a-Al2O3 slab with 7.2 surface OH per nm², reaction [C3H7O]* + MoCl5 → Cl* + [C3H7O]MoCl4 at a full inhibitor layer of isopropanol (bound by iPrOH + OH* → C3H7O* + H2O; 3.6 per nm²), less one molecule per cell,, 1.11 nm² surface unit cell, gas-phase pressure of 10 Pa / transition-state theory on HSE06-D3(BJ)//r2SCAN+rVV10 (remark: not checked against measurements; an unconfirmed saddle; one patch of a glass that a learned potential made; the slab has a lower form; with estimated vibrations) / Ea(from adsorbed state, 400 °C) in the Arrhenius rate law: 0.10 eV / log10 of the surface reaction rate constant relative to the adsorbed state, k in s⁻¹, T = 400 °C: 12.5 / common logarithm of the rate coefficient for the reverse process (per second) at 400 °C: 6.8 / log10 of the reactive sticking coefficient at 400 °C: -0.4
Si36N22C28H54 model of a-SiCN:H at 39 at% H, reaction Si-C + H2O → Si-OH + H-C of one molecule with one Si-C bond, for one 1.92 Å Si–C bond selected for low transition-state energy, attacked Si coordinated by 2 N and 2 C, leaving C by 1 H and 3 Si, at 93°, 102° and 146° to the breaking bond / r2SCAN+rVV10 (remark: barely checked against measurements; the glass is a bond-switching model; probably about 0.2 eV too low, to judge by coupled cluster on molecules) / TS energy (relative to the isolated molecule and bare glass): 0.51 eV / barrier to reaction from the molecule's energetically most favourable state beside the bond: 0.93 eV
elemental silicon, Ge(Si)-Zn(Si) complex, charge +1, spin 3/2, about C3v symmetry, nucleus: Si with 3 Si at 2.35 to 2.36 Å and 1 Ge at 2.39 Å, 3.95 Å from the atom with the most spin, mean of 3 alike / DD-PBE0 on HSE06 geometries (remark: the ground state is unsure; probably depends on the cell's size; sensitive to the k-mesh; the isotropic part lacks core polarization) / ²⁹Si Fermi contact term: 0.25 MHz / A_dip(²⁹Si) (A∥ = A_iso + 2A_dip): -1.48 MHz
one C atom replacing one Al atom 5.4 Å under the Al-terminated (110) face of Al3Ti, C does not stay on-site when relaxed / RPBE on rescaled rev-vdW-DF2 geometries (remark: the same calculation in rev-vdW-DF2 missed its lab check on pure metals) / E_sub (C from CH4(g) − 2 H2(g), Al to Al(s)): 3.75 eV
RuAl (Pm-3m), free-standing 0.45 nm thick (100) film, 3 atomic layers, both faces Al-terminated / RPBE on rescaled r2SCAN geometries / largest local magnetic moment on any atom: 0.13 Bohr magnetons / min. on-site moment μ_min (negative if antiparallel to μ_max): 0.02 Bohr magnetons / net magnetic moment per 3-atom cell (sum of atomic moments): 0.17 Bohr magnetons
polar o-HfO2 with 3.12% of the cations replaced by Ba and 1.56% of the O sites left vacant as compensation, εxx = εyy = 0% referred to the polar phase's (111) plane, this phase's own lowest-energy orientation, one SQS realization, Hf31BaO63 / HSE06 on r2SCAN+rVV10 geometries (remark: not checked against measurements) / E_HOMO − E_HOMO(polar Pca2_1 film), anion-aligned: 0.00 eV / anion-aligned conduction band edge, with the polar Pca21 film's conduction band edge as zero: 0.00 eV
the gas-phase reaction V(NCO)4 → V(NCO)3 + NCO / PBE0-D3(BJ) (remark: not checked against measurements) / BDE_298: 320.6 kJ mol⁻¹ / ΔrS(298 K, 1 bar): 157 J/(mol K)
substitutional Cl on the O site in amorphous Ga-Zn-O (Ga:Zn = 1:5), at an O site with original Zn–O bond lengths of 1.90, 1.95, 1.99 and 2.06 Å / HISS (remark: a learned potential made the glass; not checked against measurements; one site in one model; includes a lasting rearrangement of the glass) / (+/-) charge transition level below the CBM: -0.28 eV
amorphous InGaZnO4 with 6.9 OH per nm², reaction O-H* + ZnEt2 → O-ZnEt* + C2H6 (first ligand exchange), 1.16 nm² cell / r2SCAN+rVV10 (remark: one patch of a glass that a learned potential made) / d(Zn-O) of the new bond, product: 1.85 Å
fcc Cu(111)/hcp Ti(0001)/fcc Cu(111) junction with 7 atomic layers of Ti, layers given from bottom to top, coincidence supercell of 4:3:4 surface cells, strain ≤ 0.4%, close-packed directions rotated by 30° then 30° from one crystal to the next, leads in twin orientation / r²SCAN (remark: this method missed its lab check; an idealized interface) / Ti/upper Cu interface work of adhesion: 3.38 J m⁻²
4H-SiC (P63mc), Pt migration by the interstitial mechanism, path: the lowest for long-range travel within one plane, charge +2 / GGA-PBEsol (remark: not checked against measurements) / activation energy for migration: 1.79 eV
hydroxylated monoclinic HfO2(001) with 7.6 bridging OH/nm², reaction O-H* + O-Hf(NEtMe)3* → (O)2Hf(NEtMe)2* + HNEtMe (later ligand exchange; following O-H* + Hf(NEtMe)4 → O-Hf(NEtMe)3* + HNEtMe; the grafted Hf is bonded to two O and one OH of the surface), 1.06 nm² simulation cell / HSE06-D3(BJ)//r2SCAN+rVV10 (remark: not checked against measurements) / reaction energy with products at infinite separation: 0.44 eV / energy of reaction to the separated products, best of the sites examined: 0.35 eV / reaction energy ΔE before by-product desorption, products adsorbed: -0.80 eV / energy of desorption of the gaseous product: 1.23 eV
AlCpI2 adsorbed on Al/Co-terminated CoAl(110) / detailed balance with unit sticking on r2SCAN+rVV10//rev-vdW-DF2 (remark: the same calculation in rev-vdW-DF2 missed its lab check on binding energies; a bond is so stretched that an adsorbate may be little more than its pieces; close to its periodic image, so may depend on the cell's size; the slab's lower magnetic state isn't used) / log10 k_des (s⁻¹) at 200 °C: -30.5 / log10 k_des (s⁻¹) at 300 °C: -21.8 / log10 k_des (s⁻¹) at 400 °C: -15.7
YAl3N4 (Cm), point defect In(Y), chemically ordered alloy, elemental reservoirs (Δμi = 0 for all species) / r2SCAN with HSE06 band edges (remark: not checked against measurements) / defect formation energy at mid-gap: 2.16 eV / most stable charge state with the Fermi level at midgap: 0.00 e
CH3OH* → CH2OH* + H* on Al/Sc-terminated Al3Sc(111) / RPBE//rev-vdW-DF2 / activation barrier relative to the adsorbed reactant: 1.65 eV / apparent activation energy relative to the gas-phase reactant: 1.24 eV
the gas-phase dissociative ionization e⁻ + In(NEtMe)3 → In(NEtMe)2⁺ + NEtMe + 2 e⁻ / B2GP-PLYP-D3(BJ)//ωB97X-D3(BJ) (remark: not checked against measurements) / 0 K thermochemical threshold energy: 8.34 eV
aqueous oxidation of the Si-Si bond of Si(OSiH3)(SiH3)(OH)-SiH3 (a cluster model of silicon with oxygen) by peracetic acid, +3 explicit H2O, 1 M etchant, 1-step oxidation, alternative to the lowest route found / r2SCAN-D4/SMD//B3LYP-D4 (remark: this method missed its lab check) / overall free-energy barrier ΔG‡ (25 °C, largest climb from the reactants or any earlier minimum): 45.0 kJ mol⁻¹
GaN (wurtzite), B content 12.5% of cation sites, 0 GPa, one Ga42B6N48 quasirandom supercell, spatially uniform +P to −P switching through P6_3/mmc / r2SCAN+rVV10 (remark: not checked against measurements) / ferroelectric switching barrier: 414.8 meV per formula unit / ΔE between final and initial polarization states, E_final − E_initial, with dopants kept on their original sites: 1.1 meV per formula unit
gas-phase ligand-exchange reaction TaF5 + SiCl4 → TaClF4 + SiCl3F / transition-state theory with Eckart tunneling on PBE0-D3(BJ)//ωB97X-D3(BJ) (remark: not checked against measurements) / log₁₀[k∞(100 °C)/(cm³ molec⁻¹ s⁻¹)]: -23.1 / log₁₀[k∞(200 °C)/(cm³ molec⁻¹ s⁻¹)]: -21.3 / log₁₀[k∞(300 °C)/(cm³ molec⁻¹ s⁻¹)]: -20.1 / log₁₀[k∞(400 °C)/(cm³ molec⁻¹ s⁻¹)]: -19.2
single Pt atom adsorbed on the bare (001) surface of W2N in the tetragonal β-Mo2N structure / RPBE (remark: the same calculation in r2SCAN+rVV10 missed its lab check on barriers; the surface is metastable, as it has a lower form) / hopping barrier along the easiest diffusion direction: 1.480 eV / adatom migration barrier for hopping in the second most favorable direction: 1.616 eV
one Bi atom on free-standing nanoporous graphene with a pore made by removing one carbon hexagon, its 6 rim atoms replaced by N / rev-vdW-DF2 on r2SCAN+rVV10 geometries (remark: the same calculation in r2SCAN+rVV10 missed its lab check) / binding energy at the most stable site, relative to the free atom (positive = bound): 4.41 eV / ΔE_min (ref. adatom on pristine sheet): -4.23 eV
gas-phase reaction AlCl2(NEtMe) → AlCl2(NHMe) + C2H4 / ωB97M(2)//PBE0-D3(BJ) (remark: not checked against measurements) / ΔH‡ (298 K), one step: 315.1 kJ mol⁻¹
clean C54-TiSi2(001), surface Ti atom (bonded to 8 Si, and to O of the adsorbate; 0.2 Å above the adsorbate-free surface's top heavy atom) beside intact adsorbed OH, at a coverage of 0.64/nm² / RPBE ΔSCF on r2SCAN+rVV10 geometries (remark: its lab check passed, but had no case like this; the thin slab distorts; the surface is metastable, as it has a lower form) / EB(Ti 2p3/2) − EB(substrate Ti 2p3/2): 1.04 eV
polar o-Hf0.5Zr0.5O2 with 6.25% of the cations replaced by Lu and 1.56% of the O sites left vacant as compensation, cell relaxed to zero stress, single Hf15Zr15Lu2O63 SQS, all units switched together via the tetragonal structure / DFT-LDA (remark: not checked against measurements) / ferroelectric switching barrier: 39.8 meV per formula unit / ΔE between final and initial polarization states, E_final − E_initial, with dopants kept on their original sites: 9.6 meV per formula unit / ferroelectric polarization Ps along c, half of the total reversal 2P_s: 51.9 μC/cm2
wurtzite GaN (P63mc), interstitial Ni, charge +2, spin 1, about C3v symmetry / r2SCAN on HSE06 geometries / net spin magnetization summed over all Ga sites: 0.06 electrons / net spin magnetization summed over all N sites: 0.53 electrons / net spin magnetization summed over all Ni sites: 1.41 electrons
the reaction AlH2F* → AlH2* + F* on Mo(110) / rev-vdW-DF2 / dTS(Al-F), breaking bond: 2.92 Å / abs(ν_imag) at the TS, rigid slab: 70 cm⁻¹ / Q_ads^TS (Bader, net): -0.57 e / ZPE correction to Ea,fwd: -0.03 eV
gas-phase dissociative electron attachment e⁻ + MoCl2(NMe2) → MoCl(NMe2)⁻ + Cl / ωB97M-V//ωB97X-D3(BJ) (remark: not checked against measurements; a ground state's spin is unsure) / 0 K thermochemical threshold energy: 3.26 eV
copper dialuminide (I4/mcm), point defect Mn(Al) / r²SCAN (remark: not checked against measurements) / E_f − E_f,min for Mn sites, Cu-rich limit bounded by zero native defect formation energy: 0.00 eV / E_f − E_f,min for Mn sites, Al-rich limit bounded by zero native defect formation energy: 0.57 eV / relative formation energy of Mn (most stable site = 0) at chemical potentials midway between the two limits: 0.00 eV
gaseous Al(EtCp)Me2, name: (ethylcyclopentadienyl)dimethylaluminium / r2SCAN-D4//ωB97X-D3(BJ) (remark: not checked against measurements; the ion is at best metastable) / adiabatic EA with rearrangement of the anion: 0.12 eV / vertical detachment energy of the isomerized anion: 1.21 eV
the gas-phase dissociative electron attachment e⁻ + SnHEt3 → SnEt3⁻ + H / ωB97M-V//ωB97X-D3(BJ) (remark: not checked against measurements) / 0 K thermochemical threshold energy: 1.60 eV
antipolar orthorhombic (Pbca) Hf0.5Zr0.5O2 with Sb on 18.8% of the cation sites and compensating vacancies on 4.69% of the O sites, stress-free, one quasi-random Hf13Zr13Sb6O61 cell / GGA-PBEsol (remark: not checked against measurements; the antipolar phase is strongly distorted) / energy relative to the polar o-phase (Pca2_1): 12.5 meV per formula unit
Te-doped Si3Ge (P-4m2, 1.5×10²¹ cm⁻³, 12.5% of Ge sites substituted), ordered alloy phase, periodic dopants in the neutral charge state, undoped r2SCAN lattice vectors, spin-orbit effects omitted / HSE06 on r2SCAN geometries (remark: this method missed its lab check) / theoretical dopant-induced band-gap change ΔEg between host-derived band edges: -0.499 eV